{"formula": "diamond cubic Si", "case": "Sn(Si)-Pt(Si), charge +1, spin 1/2, about Cs symmetry, nucleus: Pt with 3 Si at 2.34 to 2.35 Å and 1 Sn at 2.59 Å, part of the defect, 2.35 Å from the atom with the most spin", "xc": "HSE06", "remark": "transition-metal guests' couplings missed their lab check; much of the isotropic part may be the PAW potential's error; the orbital term is left out, and may be large", "principal component of A(¹⁹⁵Pt) with the smallest absolute value [MHz]": 321, "principal component of A(¹⁹⁵Pt) with the middle absolute value [MHz]": -460, "platinum-195 hyperfine interaction principal value of largest magnitude [MHz]": -535, "core-polarization term of ¹⁹⁵Pt A_iso [MHz]": -47.8}